Calculated properties

Calculations on the aqueous conversion of [Co(C4H4O6)(H2O)3] (octahedral, quartet, ligand bound by 1 alcohol OH and 2 carboxyl O, protonated at alcohol O and coordinated alcohol O) to [Co(C4H4O6)(H2O)5] (octahedral, quartet, ligand bound by 1 carboxyl O, protonated at alcohol O ×2) (balanced by liquid water; ligand, in any protonation state: L-tartrate) with LC-ωPBE-D3(BJ)/SMD//B3LYP-D4 with no outer waters (remark: not checked against measurements) yield a standard-state Gibbs free energy change (25 °C) of 17.7 kJ/mol.
Calculations on the aqueous conversion of [Ti(NH2O)(OH)3(H2O)] (octahedral, singlet, ligand bound by 1 O on N and 1 amine N) to [Ti(NH2O)(OH)3(H2O)2] (pentagonal bipyramidal, singlet, ligand bound by 1 O on N and 1 amine N) (balanced by liquid water; ligand, in any protonation state: hydroxylamine) with ωB97M-V/SMD//B3LYP-D4 with 12 explicit outer waters and a learned potential's vibrations (remark: not checked against measurements; unsure by about 10 kJ/mol) yield a standard-state Gibbs free energy change (25 °C) of 17.0 kJ/mol.
Calculations on the aqueous conversion of [Zr(C2H2O3)(OH)2(H2O)3] (distorted pentagonal bipyramidal, singlet, ligand bound by 1 alcohol O and 1 carboxyl O) to [Zr(C2H2O3)(OH)2(H2O)2] (octahedral, singlet, ligand bound by 1 alcohol O and 1 carboxyl O) (balanced by liquid water; ligand, in any protonation state: glycolate) with LC-ωPBE-D3(BJ)/SMD//B3LYP-D4 with no outer waters (remark: not checked against measurements) yield a standard-state Gibbs free energy change (25 °C) of -15.4 kJ/mol.
Calculations on the aqueous conversion of [In(NO3)(H2O)5]²⁺ (octahedral, singlet, ligand bound by 1 O) to [In(NO3)(H2O)5]²⁺ (pentagonal bipyramidal, singlet, ligand bound by 2 O) (ligand, in any protonation state: nitrate) with PBE0-D3(BJ)/SMD//B3LYP-D4 with no outer waters (remark: not checked against measurements) yield a standard-state Gibbs free energy change (25 °C) of 0.4 kJ/mol.
With ωB97M-V/SMD//B3LYP-D4 with no outer waters, we obtain for the aqueous conversion of [In(NO3)(OH)(H2O)4]⁺ (octahedral, singlet, ligand bound by 1 O) to [In(NO3)(OH)(H2O)3]⁺ (octahedral, singlet, ligand bound by 2 O) (balanced by liquid water; ligand, in any protonation state: nitrate) (remark: not checked against measurements) a standard-state Gibbs free energy change (25 °C) of 6.2 kJ/mol.
With ωB97M-V/SMD//B3LYP-D4 with 12 explicit outer waters and a learned potential's vibrations, we obtain for the aqueous conversion of [Fe(C2H6O2)(H2O)4]³⁺ (octahedral, sextet, ligand bound by 2 alcohol OH, protonated at coordinated alcohol O ×2) to [Fe(C2H6O2)(H2O)5]³⁺ (octahedral, sextet, ligand bound by 1 alcohol OH, protonated at alcohol O and coordinated alcohol O) (balanced by liquid water; ligand, in any protonation state: ethylene glycol) (remark: not checked against measurements; unsure by about 10 kJ/mol) a standard-state Gibbs free energy change (25 °C) of 8.0 kJ/mol.
Calculations on the aqueous conversion of [RuF(OH)(H2O)4]²⁺ (octahedral, triplet) to [RuF(OH)(H2O)4]²⁺ (octahedral, singlet) with LC-ωPBE-D3(BJ)/SMD//B3LYP-D4 with no outer waters (remark: not checked against measurements) yield a standard-state Gibbs free energy change (25 °C) of 44.4 kJ/mol.
Calculations on the aqueous conversion of [Sn(C6H4O2)(H2O)2] (distorted seesaw, singlet, ligand bound by 2 phenolic O) to [Sn(C6H4O2)(H2O)] (trigonal pyramidal, singlet, ligand bound by 2 phenolic O) (balanced by liquid water; ligand, in any protonation state: catecholate) with r²SCAN-D4/SMD//B3LYP-D4 with no outer waters (remark: not checked against measurements) yield a standard-state Gibbs free energy change (25 °C) of -4.6 kJ/mol.